Simulation summary

With r2SCAN, we obtain for YU2C3 [I4/mmm] a film strain on (001) diamond for the best lattice match with symmetry preserved of 1.4 %, an area of the smallest commensurate cell on diamond(001) with at most 2% strain of 13 Å², a misfit strain for the best simple symmetry-preserving match to diamond(001) of 1.4 % and an epitaxial strain on diamond(001) (best simple lattice match) of 1.4 %. Calculations on RuZr3 [P4/mmm, tetragonal] with r2SCAN yield a film strain on (001) diamond for the best lattice match with symmetry preserved of 8.5 %, an area of the smallest commensurate cell on diamond(001) with at most 2% strain of 108 Å², a misfit strain for the best simple symmetry-preserving match to diamond(001) of 8.5 % and an epitaxial strain on diamond(001) (best simple lattice match) of 8.5 %.